When In₃SbSe₂ (space group I4/mmm) is calculated with MACE-MPA-0 (machine-learned potential), the formation energy is -0.3 eV/atom.

We ran r2SCAN meta-GGA on ordered Cs₀.₅Na₀.₅NbO₃ (space group Pm) and found that its formation energy is -2.7 eV/atom.